First-principles data

formula & space group & case & functional & remark & result & measured \\
\hline
tetragonal Al2ScLaO6 & I-42m & - & GGA-PBE & - & harmonic average of the effective mass of holes over crystal directions 1.071 m_e & - \\
orthorhombic Zr2PbBaO6 & Pmm2 & - & GGA-PBEsol & doubtful & harmonic average of the effective mass of holes over crystal directions 1.738 m_e & - \\
monoclinic Lu2La2N3F3 & Pm & -2% biaxial strain in the (001) plane & r2SCAN meta-GGA & - & harmonic average of the effective mass of holes over crystal directions 1.110 m_e; strain energy 7.506 meV/atom; mean in-plane stress σ_∥ (positive = tensile) -3.591 GPa & - \\
monoclinic Ga2InAl5Sb2As6 & Pm & -1% uniaxial strain along [010] & GGA-PBE & - & harmonic average of the effective mass of holes over crystal directions 0.285 m_e & - \\
hexagonal AlGaIn2S6 & P-6m2 & - & GLLB-SC & - & harmonic average of the effective mass of holes over crystal directions 0.362 m_e & - \\
rhombohedral Mo2VTaO11 & R3m & - & r²SCAN+rVV10 & doubtful & harmonic average of the effective mass of holes over crystal directions 2.589 m_e & - \\
rhombohedral InAlGa2O6 & R3 & - & GGA-PBE & doubtful & harmonic average of the effective mass of holes over crystal directions 1.552 m_e & - \\
2H-CuInO2 & P63/mmc & +2% uniaxial strain along [0001] & mBJ & doubtful & harmonic average of the effective mass of holes over crystal directions 3.735 m_e & - \\
CsRbPtI6 & F-43m & -2.4% biaxial strain in the (111) plane & AM05 & doubtful: the gap is so narrow that the bands may be inverted & harmonic average of the effective mass of holes over crystal directions 0.825 m_e & - \\
orthorhombic InBAsP & Pmn2_1 & - & GGA-PBE & doubtful: the gap is so narrow that the bands may be inverted & harmonic average of the effective mass of holes over crystal directions 0.202 m_e & - \\
Ba2SrSi6N2O12 & P3 & at 3 GPa & GLLB-SC & - & harmonic average of the effective mass of holes over crystal directions 2.209 m_e & - \\
tetragonal TiZrBa2O6 & P4/mmm & -1.5% biaxial strain in the (110) plane & GGA-PBE & doubtful & harmonic average of the effective mass of holes over crystal directions 1.344 m_e & - \\
AgCs2SbCl6 double perovskite & - & +5.4% shear strain between [110] and [001] & GGA-PBE & doubtful & harmonic average of the effective mass of holes over crystal directions 0.438 m_e & - \\
Rb2N2O3Se2S & Pm & +0.8% biaxial strain in the (001) plane & GGA-PBEsol & doubtful & harmonic average of the effective mass of holes over crystal directions 3.042 m_e & - \\
hexagonal ordered AlSe0.5S0.5 & P-6m2 & +1.5% biaxial strain in the (0001) plane & PBE+D3(BJ) & - & harmonic average of the effective mass of holes over crystal directions 0.501 m_e; strain energy 3.802 meV/atom; mean in-plane stress σ_∥ (positive = tensile) 1.774 GPa & - \\
tetragonal TiHfSr2O6 & P4/m & - & r2SCAN meta-GGA & - & harmonic average of the effective mass of holes over crystal directions 1.251 m_e & - \\
triclinic SnMgS3 & P1 & - & AM05 & - & harmonic average of the effective mass of holes over crystal directions 0.837 m_e & - \\
cubic ordered Sn0.5Si0.5O2 & F-43m & - & GGA-PBEsol & doubtful & harmonic average of the effective mass of holes over crystal directions 2.493 m_e & - \\
Hf2TiS6 & C2/m & - & r²SCAN+D3(BJ) & - & harmonic average of the effective mass of holes over crystal directions 0.691 m_e & - \\
trigonal CuI & P3m1 & -2% biaxial strain in the (0001) plane & GLLB-SC & - & harmonic average of the effective mass of holes over crystal directions 0.568 m_e & unstrained CuI (γ, F-43m): hole mass 1.4 m_e \\
monoclinic V2Cd2O7 & C2/m & -2.4% biaxial strain in the (001) plane & GGA-PBE & - & harmonic average of the effective mass of holes over crystal directions 2.112 m_e; strain energy 4.661 meV/atom; mean in-plane stress σ_∥ (positive = tensile) -2.039 GPa & - \\
tetragonal TiSnBa2O6 & P4/mmm & - & GGA-PBE & doubtful & harmonic average of the effective mass of holes over crystal directions 1.305 m_e & - \\
tetragonal AlScLu2O6 & I4/m & at 16 GPa & mBJ & doubtful & harmonic average of the effective mass of holes over crystal directions 1.450 m_e & - \\
tetragonal HfAl2SrO6 & P4/mmm & at 6 GPa & GGA-PBE & doubtful & harmonic average of the effective mass of holes over crystal directions 0.845 m_e & - \\